We ran LAK on r2SCAN geometries on a Zn atom (bonded to 3 O; 3.10 Å from the defect) at interstitial H (charge -1; as a hydroxyl; nearest metals Ga at 2.5 Å, In at 2.8 Å, Zn at 3.1 Å, Ga at 3.2 Å and Zn at 5.4 Å) in low-density amorphous structure of InGaZnO4 at 5.24 grams per cubic centimetre (remark: such values missed their lab check; a learned potential made the glass; it may ionize in a larger cell; metals trap two of the electrons, and in HSE06 such forms are almost never as stable as charge +1; includes a lasting rearrangement of the glass) and found that its electric quadrupole interaction constant C_Q(⁶⁷Zn) is 58.8 MHz. When a Ga atom (bonded to 5 O at 1.82 to 2.17 Å; 5.7 Å into the amorphous InGaZnO4 from the interface) in a stack of a-SiO2/a-InGaZnO4 stack (model 2) is calculated with PBEsol ΔSCF on HSE06 geometries (remark: atoms' shifts narrowly missed their lab check; one small model of the interface), the core-level shift (CLS) of Ga 2p from its mean binding energy at interior sites of the amorphous InGaZnO4 is -0.16 eV, the initial-state contribution to the Ga 2p core-level shift relative to the mean line inside the amorphous InGaZnO4 is -0.20 eV and the final-state (relaxation) component of the Ga 2p chemical shift referenced to the mean peak position inside the amorphous InGaZnO4 is 0.04 eV. When V_O near the orthorhombic Hf0.5Zr0.5O2(100)/amorphous SiO2 interface (0.3 Å into the orthorhombic Hf0.5Zr0.5O2 from interface 1, at a site bonded to 1 Hf + 1 Si + 1 Zr) is calculated with HISS (remark: one site in one model; the same calculation in HSE06 missed its lab check), the (+2/0) charge transition level above the VBM of orthorhombic Hf0.5Zr0.5O2 is 4.54 eV, the (0/-1) charge transition level above the VBM of orthorhombic Hf0.5Zr0.5O2 is 5.72 eV and the (-1/-2) charge transition level above the VBM of orthorhombic Hf0.5Zr0.5O2 is 5.80 eV. When the gas-phase dissociative ionization e⁻ + RuH(CO)4 → RuH(CO)3 + CO⁺ + 2 e⁻ is calculated with r2SCAN-D4//ωB97X-D3(BJ) (remark: not checked against measurements), the thermodynamic energy threshold E_thr at 0 K is 15.50 eV. We ran rev-vdW-DF2 on CH3 adsorbed on Al/Sc-terminated Al3Sc(111) precovered with 13.8 Al per nm² (1.16 nm² cell) (remark: this method missed its lab check on clean surfaces) and found that its ΔE_ads (negative for stable adsorption) is -2.05 eV and its shift in adsorption energy vs. the clean surface (positive if weaker) is 0.12 eV. When an adlayer of Cp on W(110) (1.14 nm² cell) is calculated with RPBE//rev-vdW-DF2 (remark: not checked against measurements; a forced packing, past saturation), the average formation energy per adsorbate with respect to CH4 and H2 gases, 4.4 adsorbates/nm² is 6.68 eV. When a single Ni adatom on monolayer MoS2 is calculated with r2SCAN+rVV10, the shortest distance to an S atom at the transition state of the lowest-barrier hop is 2.02 Å, the height above the topmost atom of the clean surface at the saddle point of the lowest-barrier hop is 1.06 Å, the Bader charge at the transition state of the lowest-barrier hop is 0.41 e and the absolute Hirshfeld spin moment of the adatom at the saddle point of the easiest hop is 0.00 μB. We ran r2SCAN on F bound to the Ti vacancy in titanium monoaluminide (TiAl) (P4/mmm, No. 123) (F with 4 Ti neighbors, one Al vacates its site to form the antisite Al_Ti) (remark: not checked against measurements; run without spin, though r2SCAN would give the crystal moments) and found that its vacancy trapping energy of interstitial fluorine neglecting zero-point energy (positive when trapping is favorable) is 1.06 eV and its E_bind(F_i–vacancy) incl. ZPE (attraction positive) is 1.07 eV. We ran CCSD(T)//ωB97X-D3(BJ) on gaseous AlCl2(NC4H8) (name: dichloro(pyrrolidino)aluminium) and found that its IE_v is 8.87 eV. When Mn at the coherent interface of Rh(111) with Ru(0001) (substituting for Rh 1.1 Å from the interface plane, one solute atom per 0.75 nm², matched at 1:1 surface cells, rotated by 0°, Ru strained by -0.6% and -0.6%) is calculated with r2SCAN (remark: not checked against measurements; an idealized interface, with no sites tried inside the Ru), the solute segregation energy, referenced to a substitutional site in bulk Rh (negative values favour segregation) is 0.29 eV. When a free-standing (101) slab of polar orthorhombic (Pca21) Hf0.5Zr0.5O2 with 8 cation layers (polar c axis, alternating Hf/Zr planes, 1 × (O → 2 F) per 37 Å² surface cell on each side) is calculated with PBEsol on r2SCAN+rVV10 geometries (remark: not checked against measurements; includes the effect of the field from its faces' net charge; it may have no barrier to the lower form; only metastable), the surface excess energy per unit area, averaged over the top and bottom surfaces and referenced to the crystal and free HF and H2O at 0 K is 0.512 J/m², the E_form referenced to monoclinic P21/c bulk and free molecular HF and H2O at 0 K is 202.2 meV per cation and the ΔE per O → 2 F exchange vs. the bare slab (HF in, H2O out, negative if favorable) is -3.031 eV. We ran RPBE//rev-vdW-DF2 on the reaction Ru(tmm)(CO)* → Ru(CO)* + tmm* on Al-terminated RuAl(100) (tmm: trimethylenemethane) (remark: this method puts whole depositions too far uphill) and found that its energy of reaction with all species adsorbed separately is -0.15 eV. When the aqueous cleavage of the In-O bond of In(OH)2(H2O)-OSn(OH)3 (a cluster model of an oxide of In, Ga, Zn or Sn, such as IGZO or ITO) by HF2⁻ (with 3 extra explicit water molecules and 1 M etchant, route where the new group first attaches to the metal) is calculated with PBE0-D3(BJ)/SMD//B3LYP-D4 (remark: this method missed its lab check; the change with temperature is unreliable; rough, as its top isn't a saddle; the metal has fewer neighbors than in many solids, so may react far more easily than its film; the metal may hold too few waters; ωB97M-V's barriers on metals are below measured ones; forms with a further bridge, which can be much lower, were left out), the base-10 logarithm of the per-bond Eyring rate in s⁻¹ at 80 °C and an etchant concentration of 1 mol L⁻¹ is 8.5. We ran r2SCAN+rVV10 on r2SCAN geometries on an interstitial Tl impurity in hydrogenated silicon carbonitride dielectric (amorphous SiCN:H, [H] = 39 at.%) (averaged over cells with only the lowest-energy site of each counted) (remark: not checked against measurements; the glass is a bond-switching model) and found that its trap level Et − Ev (0/+1) is 2.32 eV. We ran r2SCAN on calcium- and zirconium-codoped wurtzite GaN, with 8.33% and 8.33% of cation sites occupied, respectively ((0001) film, 0% biaxial strain, one Ga40Ca4Zr4N48 SQS) (remark: not checked against measurements) and found that its static k value perpendicular to the c-axis at fixed strain is 10.65 and its static k value along c at fixed strain is 12.73. We ran ωB97M-V//ωB97X-D3(BJ) on gaseous Ir(dmae)2⁺ (singlet, cation of: bis(2-dimethylaminoethoxo)iridium) and found that its ΔE_elec(triplet − singlet) is 0.43 eV. When a Pt-on-Si substitution in dinickel silicide (Ni2Si) (Pnma, No. 62) is calculated with LAK + defect scattering theory (remark: not checked against measurements), the Δρ0,avg/c in the dilute limit is 24.0 μΩ cm per at.%. When the gas-phase reaction Al(iPr)Cl2 → AlCl2 + iPr is calculated with r2SCAN-D4//PBE0-D3(BJ) (remark: not checked against measurements), the bond strength as the dissociation enthalpy at T = 298 K is 273.1 kJ mol⁻¹. When dissociative ionization of gas-phase InFCl by electron impact to give InF⁺ + Cl + 2e⁻ is calculated with ωB97M-V//ωB97X-D3(BJ) (remark: not checked against measurements), the thermodynamic energy threshold E_thr at 0 K is 11.74 eV. We ran ωB97M-V//r2SCAN+rVV10 on the reaction Zr(HCOO)* + 3 F* → Zr vacancy + ZrF3(HCOO)(g) at a top Zr atom (originally bonded to 6 F) on β-ZrF4(-111) surface (cell area 1.80 nm²) (remark: not checked against measurements) and found that its desorption energy of the etching product is 2.88 eV. When an O atom (neighbours Ga at 1.86 Å (which has 3 O), Zn at 1.98 Å (4 O), Zn at 2.19 Å (4 O), In at 2.19 Å (5 O); 2.81 Å from the defect) at an O vacancy (charge +1; the missing O was bonded to 1 In, 1 Ga and 2 Zn; nearest metals Ga at 1.7 Å, Zn at 1.8 Å, Zn at 2.0 Å, In at 2.6 Å and Zn at 3.3 Å) in amorphous In-Ga-Zn-O (In:Ga:Zn = 5:1:6) is calculated with HSE06 on r2SCAN geometries (remark: a learned potential made the glass; this form is never the stable one in HSE06), the integrated s spin density within the atom's PAW sphere is 0.003 electrons and the p-orbital spin population in the atom's PAW sphere is 0.045 electrons. When the reaction Si-CH3 + HF → Si-F + CH4 of one molecule with one Si-CH3 bond in hydrogenated amorphous silicon carbide (a-SiC:H, 42 at.% H, Si40C44H60 cell) (at one 1.89 Å bond picked for a low product, with the attacked Si bonded to 4 C, and the leaving C to 3 H and 1 Si at angles of 104°, 109° and 122° to the bond, with the molecule beside it, before it reacts) is calculated with r2SCAN+rVV10 (remark: the glass is a bond-switching model), the atoms-in-molecules (AIM) charge on the Si undergoing attack is 2.79 e, the q_Bader(leaving C) is -0.70 e, the net Bader charge on the reacting molecule's F is -0.78 e and the QTAIM charge of the transferred H atom is 0.71 e. We ran transition-state theory on ωB97M(2)//PBE0-D3(BJ) on the gas-phase reaction Ga(OEt) → Ga(OH) + C2H4 (remark: not checked against measurements) and found that its common logarithm of the unimolecular rate coefficient in the high-pressure limit (s⁻¹), 200 °C is -16.2, its common logarithm of the unimolecular rate coefficient in the high-pressure limit (s⁻¹), 300 °C is -10.9 and its common logarithm of the unimolecular rate coefficient in the high-pressure limit (s⁻¹), 400 °C is -7.2. When Mo(CO)4 on Mo(110) is calculated with rev-vdW-DF2, the net Bader charge of the adsorbate is -3.43 e, the adsorbate-induced work function change, one adsorbate per 1.12 nm² is 0.32 eV and the wavenumber of the stiffest harmonic adsorbate mode is 1490 cm⁻¹.